Calculated properties

| Compound | Space group | System | Theory | Remark | Result |
|---|---|---|---|---|---|
| AlCu3In2O6 | P63/mcm | temperature: 300, grain: 50 | Boltzmann equation in PET-MAD, on a structure that the potential relaxed and DFT didn't | - | mean lattice thermal conductivity in grains of 50 nm at 300 K by the Boltzmann equation in a learned potential 6.24 W/(m K) |
| GdKNaS4Sc | P2/m | - | Meep, on r2SCAN with the gap of HSE06 | - | wire-grid extinction ratio at 193 nm 59.3 dB; wire-grid transmittance at 193 nm 28 % |
| BBe4Co | R3m | - | r²SCAN | - | formation energy -0.22 eV per atom |
| BaCu2O4 | I41/a | - | the Bethe-Salpeter equation (on r2SCAN's bands) | - | binding energy of the lowest singlet exciton by the Bethe-Salpeter equation 0.584 eV; height of the first bright exciton above the lowest singlet 289 meV; separation of the lowest singlet from the first that isn't dark 289 meV; total oscillator strength of the first bright exciton 0.13 per nm³; best-polarised oscillator strength of the first bright exciton 0.2 per nm³; height of the lowest singlet exciton above the lowest triplet 313.5 meV |
| Pb2Cd3O7 | Cmc21 | - | r²SCAN | - | formation energy -1.12 eV per atom |
| V2Os7C | P-6m2 | - | r²SCAN | - | volume 13.0 Å³ per atom |
| BaZn3O4 | Cmc21 | - | HSEsol | - | volume 13.1 Å³ per atom |
| HfLuN2 | R-3m | - | r²SCAN | - | resistivity at 300 K of a square wire 8 nm wide in r2SCAN 26.6 μΩ cm |
| barium zinc orthosilicate | P63 | - | r2SCAN+rVV10 | - | net magnetic moment 0.00 μB per atom |
| PaFeCo4 | P-6m2 | - | OFR2 | - | largest atomic moment 2.14 μB; magnetisation 0.95 T; size of the spin polarisation at Fermi level 64 %; lead of parallel spins over the best other order 32 meV per magnetic atom |
| AlCl5Te2Y2 | C2/m | - | r2SCAN with the gap of HSE06, with independent particles | - | film's extinction coefficient k at 193 nm 1.36; film's refractive index n at 193 nm 2.31 |
| Ge3Se2 | P-3m1 | - | HSE06 | - | volume 25.1 Å³ per atom |
| Sc10O6Se9 | P-1 | temperature: 300 | Boltzmann equation in PET-MAD, on a structure that the potential relaxed and DFT didn't | - | mean lattice thermal conductivity at 300 K by the Boltzmann equation in a learned potential 2.56 W/(m K); lattice thermal conductivity in its best direction at 300 K by the Boltzmann equation in a learned potential 2.81 W/(m K); lattice thermal conductivity in its worst direction at 300 K by the Boltzmann equation in a learned potential 2.39 W/(m K); ratio of the best direction's lattice thermal conductivity to the worst's at 300 K by the Boltzmann equation in a learned potential 1.17; mean lattice thermal conductivity with one isotope of each element at 300 K by the Boltzmann equation in a learned potential 2.59 W/(m K); mean width of the phonons, as a share of their frequency, at 300 K by the Boltzmann equation in a learned potential 2.20 % |
| Cu2HgSiTe4 | Pmn21 | - | r²SCAN | - | lattice thermal conductivity in its best direction at 300 K by the Boltzmann equation in r2SCAN 2.46 W/(m K) |
| B5S6Ta6 | P31m | - | r²SCAN | - | formation energy -0.98 eV per atom |
| Pb2GeS4 | P21 | - | an optimally tuned hybrid (PBE-based, with a spin-orbit correction) | - | computed excess of the least direct gap over the band gap, by the optimally tuned hybrid 0.20 eV |
| AsBrI6Mg2 | C2/m | - | HSE06 | - | net magnetic moment 0.00 μB per atom |
| molybdenum diselenide | P31m | (10-12) surface | r2SCAN+rVV10 | perhaps lowered by a distortion | surface energy 0.42 J/m² |
| tellurium disulfide | R-3m | - | r2SCAN+rVV10 | - | bulk modulus 32 GPa |
| Hf6STe2 | P-3m1 | - | r²SCAN | - | formation energy -0.70 eV per atom |
| B4Cu4Se7Te | P2 | - | HSE06 | - | formation energy -0.19 eV per atom |
| Sc2SnTe | R-3m | (10-14) surface | r2SCAN+rVV10 | - | surface energy 0.74 J/m² |
| B-type gadolinium pyrosilicate | - | - | HSE06, on the structure from r2SCAN, of the electrons alone, at long wavelengths | - | birefringence 0.036; refractive index 1.803 |
| F10Hf2O2Sr2 | C2/m | - | HSE06 | - | computed least direct gap 5.90 eV |